Computed values

r2SCAN+rVV10 run on Cs2Ag2TiSe4 [C222] finished: E(VB) − E(VB−1) = 0.23 eV
r²SCAN run on Ba2ScVO6 [No. 225] finished: E(VB) − E(VB−1) = 0.00 eV
r²SCAN run on ZnAlF5 [No. 71] finished: E(VB) − E(VB−1) = 0.26 eV
r²SCAN run on Bi6GaNb3O18 [No. 1] finished: E(VB) − E(VB−1) = 0.02 eV
r2SCAN+rVV10 run on CsSrP [P4/nmm] finished: E(VB) − E(VB−1) = 0.00 eV
r²SCAN run on PmTb3N4 [No. 13] finished: E(VB) − E(VB−1) = 0.00 eV
r²SCAN run on K2ZrGe2O7 [No. 15] finished: E(VB) − E(VB−1) = 0.00 eV
r²SCAN run on AcBO3 [No. 62] finished: E(VB) − E(VB−1) = 0.00 eV
r2SCAN+rVV10 run on Ba2ErInS5 [No. 36] finished: E(VB) − E(VB−1) = 0.00 eV
r²SCAN run on CaAgF5 [No. 2] finished: E(VB) − E(VB−1) = 0.13 eV
r2SCAN+rVV10 run on C8H8AgN3O3 [No. 2] finished: E(VB) − E(VB−1) = 0.02 eV
r2SCAN+rVV10 run on KSrCuBr4 [No. 11] finished: E(VB) − E(VB−1) = 0.01 eV
r²SCAN run on KZrF5 [No. 2] finished: E(VB) − E(VB−1) = 0.00 eV
r2SCAN+rVV10 run on Ba5WN5 [No. 12] finished: E(VB) − E(VB−1) = 0.80 eV
r2SCAN+rVV10 run on Cs2AgRhBr6 [No. 225] finished: E(VB) − E(VB−1) = 0.00 eV
r²SCAN run on SrPtF6 [R-3m] finished: E(VB) − E(VB−1) = 0.00 eV
r2SCAN+rVV10 run on C4H4Cl6Ga2N2 [P21/c] finished: E(VB) − E(VB−1) = 0.00 eV
r2SCAN+rVV10 run on C6H10N2Na2O10S2Zn [No. 14] finished: E(VB) − E(VB−1) = 0.00 eV
r²SCAN run on LiCu3HfS4 [No. 215] finished: E(VB) − E(VB−1) = 0.00 eV
r²SCAN run on MgP6N12H4 [No. 64] finished: E(VB) − E(VB−1) = 0.00 eV
r²SCAN run on NaClF2 [No. 194] finished: E(VB) − E(VB−1) = 0.00 eV
r²SCAN run on K2Tl2CdF6 [C2/m] finished: E(VB) − E(VB−1) = 0.42 eV
r²SCAN run on Na2ThUN4 [No. 10] finished: E(VB) − E(VB−1) = 0.48 eV
r²SCAN run on Si [No. 55] finished: E(VB) − E(VB−1) = 0.00 eV